We ran DFT (LDA) on a (100) slab of Al2CuCo [Pmn21] (4.1 Å thick) and found that its density of states within about 0.2 eV of the Fermi level is 0.603 states/eV per atom.
We ran DFT-PBEsol on a neutral vanadium monovacancy (v_V) in rutile VO2 (24-atom cell, V-rich growth conditions) and found that its formation energy is 4.8 eV.
When L11 PdPt is calculated with PET-OMat-S (machine-learned potential), the formation energy is 0.0 eV per atom.
When a two-dimensional (2D) nanosheet of BiSbSeTe2 [R3m] (layer count 2) is calculated with hybrid DFT (HSE06), the calculated band gap is 0.7 eV.